{"formula": "Zn4SSe2Te", "sg": "Amm2, orthorhombic", "xc": "BEEF-vdW", "reciprocal of the direction-averaged inverse hole effective mass [m_0]": 0.220, "Voigt–Reuss–Hill shear modulus [GPa]": 25.73, "Young's modulus (Voigt–Reuss–Hill average) [GPa]": 66.26, "highest phonon frequency at q = 0 for the cell used in the calculation [1/cm]": 258.4, "Hill-averaged Poisson ratio": 0.288, "longitudinal acoustic velocity (polycrystalline average) [km s⁻¹]": 4.207}
{"formula": "CaCdHf2O6", "sg": "Imm2, orthorhombic", "xc": "PBEsol", "remark": "doubtful", "reciprocal of the direction-averaged inverse hole effective mass [m_0]": 0.956}
{"formula": "Ba2Mg2TeSe3", "sg": "Pm", "xc": "PBEsol", "reciprocal of the direction-averaged inverse hole effective mass [m_0]": 0.318, "Voigt–Reuss–Hill shear modulus [GPa]": 22.16, "Young's modulus (Voigt–Reuss–Hill average) [GPa]": 57.07, "highest phonon frequency at q = 0 for the cell used in the calculation [1/cm]": 251.2, "mixing enthalpy with respect to R3m BaMgTe2 and R3m BaMgSe2 [meV/atom]": 7.847, "Hill-averaged Poisson ratio": 0.288}
{"formula": "K2NaInI4", "sg": "P2/m, monoclinic", "xc": "r2SCAN", "reciprocal of the direction-averaged inverse hole effective mass [m_0]": 1.222}
{"formula": "TaS2H", "sg": "R3m, rhombohedral", "xc": "rev-vdW-DF2", "reciprocal of the direction-averaged inverse hole effective mass [m_0]": 0.902, "Voigt–Reuss–Hill shear modulus [GPa]": 37.12, "Young's modulus (Voigt–Reuss–Hill average) [GPa]": 91.76, "elastic stiffness constant C11 [GPa]": 239.9, "elastic stiffness constant C12 [GPa]": 71.22}
{"formula": "Ba4H4IBr3", "sg": "I4mm, tetragonal", "xc": "SCAN", "reciprocal of the direction-averaged inverse hole effective mass [m_0]": 0.890}
{"formula": "Rb3AuBr2", "sg": "I4/mmm, tetragonal", "xc": "r2SCAN", "reciprocal of the direction-averaged inverse hole effective mass [m_0]": 1.332}
{"formula": "CaGeS2", "sg": "Pm, monoclinic", "xc": "r2SCAN", "reciprocal of the direction-averaged inverse hole effective mass [m_0]": 0.292}
{"formula": "Be2HgZnSe4", "sg": "P3m1, trigonal", "xc": "r2SCAN", "reciprocal of the direction-averaged inverse hole effective mass [m_0]": 0.379}
{"formula": "CaTeO4", "sg": "P2/c", "xc": "AM05", "reciprocal of the direction-averaged inverse hole effective mass [m_0]": 2.951}
{"formula": "Mg2V2O7", "sg": "C2/m, monoclinic", "xc": "r2SCAN", "reciprocal of the direction-averaged inverse hole effective mass [m_0]": 2.250}
{"formula": "NaAg2BiBrCl5", "sg": "P1, triclinic", "xc": "PBEsol", "remark": "doubtful", "reciprocal of the direction-averaged inverse hole effective mass [m_0]": 1.510}